compound & case & method & remark & result \\
\hline
the reaction SiH4* + F* → SiH3* + HF* on Si-terminated TaSi2(10-12) precovered with 15.7 F per nm² & 1.53 nm² cell & harmonic transition-state theory on RPBE//rev-vdW-DF2 & the surface itself rearranges; the layer rearranges into a lower form than its reference; the layer has a lower arrangement that the search missed; the search may have missed a lower arrangement of the layer; may include a further rebuilding of the surface; a lower path, on which other bonds change too, may exist & log10 of the backward rate constant in s⁻¹ (300 °C, per site at unit coverages) -2.7 \\
glassy In$_{2}$O$_{3}$ & reaction In-O + H2 → In-H + H-O of one molecule with one In-O bond, one 2.11 Å bond, chosen for its low-lying saddle point, between the attacked In (bonded to 5 O) and the leaving O (bonded to 4 In, at 105°, 109° and 121° to the bond) & r2SCAN on r2SCAN+rVV10 geometries & the same calculation in r2SCAN+rVV10 missed its lab check on reaction energies; a learned potential made the glass; other bonds change too; the search is unsure in glasses with a metal; reducing the cations instead may be far more favourable; the molecule falls apart with no barrier; the attacked bond doesn't fully break & reaction energy (from the free gas and the empty glass, negative if favourable) -0.15 eV \\
trisilylamine adsorbed on bare wurtzite ZnO(10-10) & not dissociated, surface concentration 0.75E14 cm-2 & HSE06-D3//r2SCAN+rVV10 & not checked against measurements; at best metastable, as a reacted form is lower in r2SCAN+rVV10 & adsorption energy (negative if bound) -1.41 eV \\
otherwise Cl-covered Ge(001)-2×1 & reaction Si3H8(g) → Si2H5* + SiH3* (dissociative adsorption) at the two atoms of one dimer (bare Ge and bare Ge), 2.56 nm² cell & transition-state theory on r2SCAN+rVV10 & this method missed its lab check on barriers; one fragment hasn't reached its own site & log10 of the rate constant of crossing the barrier in s⁻¹ (from the adsorbed state, 300 °C) 7.6; log10 of the rate constant of crossing the barrier in s⁻¹ (from the adsorbed state, 400 °C) 8.2; log10 of the rate constant of crossing the barrier in s⁻¹ (from the adsorbed state, 500 °C) 8.7 \\
simulation model 2 of a non-crystalline SiO$_{2}$ layer over non-crystalline InGaZnO$_{4}$ & O atom (bonded to 1 Si at 1.60 Å and 1 In at 2.15 Å with an angle of 130°; 4.0 Å from the defect's centre; 0.5 Å into the amorphous SiO2 from the interface) at an O vacancy with 2 N in place of 2 O beside it (charge 0; 1.3 Å into the amorphous InGaZnO4 from the interface) in a stack & HSE06 ΔSCF & atoms' shifts narrowly missed their lab check; one small model of the interface; includes a wider rearrangement of the stack; atoms move off their sites & core-level O 1s binding-energy shift (relative to the same atom without the defect) 0.48 eV \\
interstitial H near the interface of amorphous Al2O3 on bixbyite In2O3(001) & 4.9 Å into the amorphous Al2O3 from interface 2, bonded to 1 O at charge +1, bonded to 2 Al at charge -1, Fermi level at the VBM of bixbyite In2O3, against H2 molecules & DFT-HSE06 & one site in one model; its depth differs with its charge; not checked against measurements & formation energy (charge -1) 4.75 eV \\
an O vacancy near the interface of amorphous SiO2 on β-Ga2O3(-201) & 3.0 Å into the β-Ga2O3 from interface 2, at a site bonded to 4 Ga & DFT-r2SCAN & one site in one model; includes a wider rearrangement of the stack; not converged with the cell's size; the same calculation in HSE06 missed its lab check & transition level above valence band of β-Ga2O3 (+2/0) 2.47 eV \\
O interstitial close to the Si(110)/SiO$_{2}$ interface & 3.2 Å into the amorphous SiO2 from interface 1, bonded to 2 Si at charge 0, bonded to 1 H + 1 Si at charge -2 & DFT-HSE06 & one site in one model; its rebonding leaves an atom further out short of a bond; the defect moves or rebonds away from this site & net spin moment (charge state -2) 0.00 μB; length of the O atom's shortest bond, to H (charge state -2) 1.046 Å; intrinsic atomic orbital (IAO) charge of the O atom (charge state -2) -0.89 e \\
amorphous In-Zn oxide (In:Zn = 1:2) & O atom (bonded to 1 In and 3 Zn; 3.69 Å from the defect) at an O vacancy (charge 0; the missing O was bonded to 2 In and 2 Zn; nearest metals In at 1.8 Å, Zn at 1.8 Å, Zn at 2.5 Å, In at 2.7 Å and Zn at 3.1 Å) & LAK on r2SCAN geometries & such values missed their lab check; a learned potential made the glass & quadrupole coupling C_Q of ¹⁷O -2.18 MHz \\
interstitial H in amorphous In-La oxide (In:La = 5:1) & - & HSE06 (relaxed in HSE06) & a learned potential made the glass; not checked against measurements; the RPA puts such levels lower in energy & standard deviation over sites of the transition level (+1/-1, counting only the hydride at -1) 0.29 eV \\
Ta at the coherent interface of Rh(111) with Ru(0001) & one solute atom per 0.75 nm², matched at 1:1 surface cells, rotated by 0°, Ru strained by -0.6% and -0.6% & RPBE & the same calculation in r2SCAN missed its lab check; an idealized interface, with no sites tried inside the Ru; the conductor would break within itself first & Rice-Wang change in the work of separation per solute atom (negative if embrittling) (solute on the Ru fracture surface) 2.45 eV \\
Mn6 adsorbed on single-layer 1T-HfS$_{2}$ & lowest-energy structure found, unreacted with the surface & HSE06+D3(BJ)//r2SCAN+rVV10 & the same calculation in r2SCAN+rVV10 missed its lab check; the program warned about an electronic state & binding energy per atom against isolated adatoms (positive if bound) -0.05 eV \\
hydroxylated h-La$_{2}$O$_{3}$(0001) with 10.0 OH nm⁻² & C atom (in C6H16N2Zr; bonded to 3 H and N; one of 2 alike) of the adsorbed product of the step O-H* + O-Zr(NEtMe)3* → (O)2Zr(NEtMe)2* + HNEtMe (earlier: Zr(NEtMe)4 binds at O-H and loses NEtMe as HNEtMe), coverage = 0.83/nm2 & r2SCAN+rVV10 & one of several forms of this termination; the surface is metastable, as it has a lower form; the product may have lower forms & bond length C-H 1.10 Å; bond length C-N 1.45 Å; height above the adsorbate-free surface's top heavy atom 2.5 Å \\
P42/nmc tetragonal HfO$_{2}$, Be on 3.12% of cation sites, compensating O vacancies on 1.56% of O sites & epitaxial constraint: polar phase (111), biaxial strain +2%, orientation of lowest energy for this phase, 1 SQS, Hf$_{31}$BeO$_{63}$ & HSE06 on r2SCAN+rVV10 geometries & the same calculation in r2SCAN+rVV10 missed its lab check; the tetragonal cell is distorted, and is tetragonal only on average & energy relative to the polar Pca21 film 13.5 meV per formula unit \\
freestanding (001)-oriented tetragonal HfO$_{2}$ (P42/nmc) thin film with a thickness of 6 cation layers & indexed in a 3.6 × 3.6 × 5.2 Å basis, double-sided H$_{2}$O adsorption, 2 per side per 25 Å² cell & r2SCAN+rVV10 & not checked against measurements; the film left that phase as it relaxed, and what it became depends on the search & mean bond length of O bound to 2 cations (at the surface) 2.03 Å; mean Bader charge of O bound to 2 cations (at the surface) -1.28 e; mean bond length of O bound to 3 cations (at the surface) 2.07 Å; mean Bader charge of O bound to 3 cations (at the surface) -1.30 e; mean bond length of OH bound to 2 cations (at the surface) 2.16 Å; mean Bader charge of OH bound to 2 cations (at the surface) -0.69 e \\
N on O's site near the interface of amorphous HfO2 on amorphous InGa3Zn2O8 & 0.1 Å into the amorphous InGa3Zn2O8 from interface 1, at a site bonded to 2 Hf + 1 In & DFT-r2SCAN & one site in one model; the glass itself may hold the carrier; includes a wider rearrangement of the stack; not converged with the cell's size; the same calculation in HSE06 missed its lab check & transition level above valence band of amorphous InGa3Zn2O8 (+5/+4) 1.07 eV; transition level above valence band of amorphous InGa3Zn2O8 (+4/+3) 1.25 eV \\